First-principles data

Calculations on SiO₂ (space group P3₁21) (α-quartz phase, tensile loading in the [101̄1̄] direction, remaining stresses relaxed to zero) with r²SCAN (remark: the indices depend on the axes' setting, which may be turned 180° about c from the usual one) yield a ρv² of the slowest elastic wave at 4.4% elongation of 13.5 GPa.